Simulation summary

the third intermediate in the aqueous cleavage of the Si-O bond of SiF3-OSiH3 (a cluster model of SiO2) by H3PO4, 4 further explicit waters, etchant at 1 mol/L, associative path; at this point: adduct by ωB97M-V/SMD//B3LYP-D4 -> Si-O Wiberg bond order (bond to the leaving group) 0.43, intrinsic atomic orbital charge on the central Si 1.96 e, intrinsic atomic orbital charge on the leaving O -0.84 e